Calculated properties

1. TlLiS in P4/nmm, sulfur antisite on the thallium site (S_Tl): r2SCAN+rVV10 with HSE06 band edges (+1/-1) defect level above the top of the valence band 0.53 eV, (+1/-1) defect level below the bottom of the conduction band 0.98 eV
2. Sn(SO3)2 in P21/c, O vacancy, site 4e at 0.27 0.16 0.21: DD-RSH-CAM (+2/+1) defect level above the top of the valence band 1.93 eV, (+2/+1) defect level below the bottom of the conduction band 4.53 eV, (+1/0) defect level above the top of the valence band 3.28 eV, (+1/0) defect level below the bottom of the conduction band 3.18 eV, (0/-1) defect level above the top of the valence band 4.37 eV, (0/-1) defect level below the bottom of the conduction band 2.09 eV
3. C20H14O2 in P-1, F on O's site: r2SCAN+rVV10 with HSE06 band edges (remark: further charges may be stable) (+1/0) defect level above the top of the valence band 1.35 eV, (+1/0) defect level below the bottom of the conduction band 2.22 eV
4. Ag2CdSiTeSe3 in Cm, P on Si's site: DFT-HSE06 (remark: further charges may be stable) (+1/-1) defect level above the top of the valence band 1.01 eV, (+1/-1) defect level below the bottom of the conduction band 0.20 eV
5. ScYO₃ in Ibca, zirconium dopant on an yttrium site (Zr_Y), 8e site (0, 0.25, 0.04): r2SCAN with HSE06 band edges (-1/-2) defect level above the top of the valence band 5.35 eV, (-1/-2) defect level below the bottom of the conduction band 0.26 eV, (-2/-3) defect level above the top of the valence band 5.46 eV, (-2/-3) defect level below the bottom of the conduction band 0.15 eV
6. In₃AsSe₃ in Cm, iodine dopant on a selenium site (I_Se), position 2a, x/a = 0.18, y/b = 0, z/c = 0.09: DD-RSH-CAM (+1/0) defect level above the top of the valence band 1.15 eV, (+1/0) defect level below the bottom of the conduction band 0.01 eV
7. Ca3N2 in R-3c, La on Ca's site: r2SCAN with HSE06 band edges (remark: further charges may be stable) (+1/0) defect level above the top of the valence band 1.70 eV, (+1/0) defect level below the bottom of the conduction band 0.02 eV
8. w-BN in P6₃mc, copper in an interstitial position (Cuᵢ): r2SCAN with HSE06 band edges (+1/0) defect level above the top of the valence band 4.82 eV, (+1/0) defect level below the bottom of the conduction band 1.72 eV, (-2/-3) defect level above the top of the valence band 5.98 eV, (-2/-3) defect level below the bottom of the conduction band 0.55 eV
9. TmMoO4F in C2/m, Cl on O's site, site 4i at 0.26 0 0.45: r2SCAN with HSE06 band edges (remark: 4f levels left out) (+1/0) defect level above the top of the valence band 3.61 eV, (+1/0) defect level below the bottom of the conduction band 1.61 eV
10. β-Ga₂O₃, zinc dopant on a gallium site complexed with a zinc dopant on a gallium site (Zn_Ga–Zn_Ga): DFT-r2SCAN (0/-1) defect level above the top of the valence band 0.53 eV, (-1/-2) defect level above the top of the valence band 1.00 eV
11. Ag2Ga2Te3Se in C2, #5, terbium substituting for silver: r2SCAN+rVV10 with HSE06 band edges (remark: further charges may be stable; 4f levels left out) (+2/0) defect level above the top of the valence band 0.96 eV, (+2/0) defect level below the bottom of the conduction band 0.30 eV
12. SnCa₆O₈ in Fm3̄m, nitrogen dopant on an oxygen site (N_O), 24e site (0.22, 0, 0): r2SCAN with HSE06 band edges (0/-1) defect level above the top of the valence band 2.56 eV, (0/-1) defect level below the bottom of the conduction band 2.34 eV